First-principles data

Task: estimate the DFT-r2SCAN result for a neutral Zr-on-Rh antisite in ZrRhPdAl [I-4m2] (32-atom cell).
Answer: mean outward displacement of first-shell atoms from the defect site 0.062 Å and greatest distance moved by any host atom 0.112 Å

Q: What does DFT-HSE06 give for silicon replacing gallium in Co$_{2}$Ga$_{2}$Ge [P-3m1, trigonal] (1 of 12 replaced) (remark: doubtful: it includes the strain energy of another functional's geometry)?
A: The energy of substitution is -0.4 eV.

Task: estimate the MACE-MPA-0 (machine-learned potential) result for bismuth replacing gallium in wolframite-type GaTaO$_{4}$ [P2/c, monoclinic] (1 of 4 replaced).
Answer: energy of substitution 2.3 eV

Task: estimate the DFT-r2SCAN result for cadmium replacing aluminum in TiMnFeAl [F-43m, cubic] (1 of 8 replaced) (remark: doubtful).
Answer: DOS near E$_{F}$ (about ±0.4 eV) 0.593 states/eV per atom, DOS spin polarization near E$_{F}$ -14.75 %, total spin moment m$_{s}$ of the cell 33.15 μB and largest single-site spin moment (m$_{max}$) 3.407 μB

Task: estimate the DFT-r2SCAN result for the PtAg (10-11) surface [R-3m, rhombohedral] (9.6 Å thick layer).
Answer: DOS near E$_{F}$ (about ±0.2 eV) 0.695 states/eV per atom

Q: What does DFT-PBEsol give for the Sr$_{2}$TiPtO$_{6}$ (100) surface [I4/m, tetragonal] (5.5 Å thick layer)?
A: The electron affinity (EA) is 4.2 eV.

Task: estimate the DFT-r2SCAN result for Ta4Ru [C2/m].
Answer: atomic volume 17 Å³/atom

Task: estimate the PET-OMat-S (machine-learned potential) result for tungsten replacing chromium in MoCr$_{2}$ [Fd-3m, cubic] (1 of 16 replaced).
Answer: energy of substitution 0.5 eV